Formula	Space group	Theory	Result
SrCuN	C2/c	r²SCAN	electrons per atom (filled shells, Cu 3d) 9.5; band centre from the valence band top (filled shells, Cu 3d) -2.89 eV; electrons per atom (filled shells, N 2p) 4.7; band centre from the valence band top (filled shells, N 2p) -2.69 eV
orthorhombic AgBaF₇Zr	Pnma	r2SCAN + spin-orbit coupling	valence spin splitting 0.00 meV; valence spin splitting coefficient α 0.00 eV Å; conduction spin splitting 0.00 meV; conduction spin splitting coefficient α 0.00 eV Å
rhombohedral Mo₄Ti	R-3m	r²SCAN	nearest neighbours (Mo–Mo) 2.69 Å; nearest neighbours (Ti–Mo) 2.73 Å
monoclinic Ag₂Mg₂Zn	C2/m	r²SCAN	resistivity times mean free path along worst axis 12.7 ×10⁻¹⁶ Ω m²
trigonal Cl₉Li₂NpRb₃	P-3m1	HSE	calculated band gap 3.04 eV
Sc10C3Sb4	I4/mmm	r²SCAN	interband ε2 (0.5 eV) 45; interband ε2 (0.75 eV) 19; interband ε2 (1 eV) 26; interband ε2 (1.25 eV) 19; interband ε2 (1.5 eV) 12; interband ε2 (2 eV) 6.7
GaSb4F13	I-4	r²SCAN	energy above hull 99 meV/atom; cohesive energy 3.74 eV/atom; density 4.61 g/cm³; formation energy with spin-orbit coupling -2.374 eV/atom
Ba3Au2Zn4	C2/m	r²SCAN	absorption of a small sphere in water (400 to 700 nm) 37 μm²/μm³; absorption of a small sphere in water (700 to 1350 nm) 6.1 μm²/μm³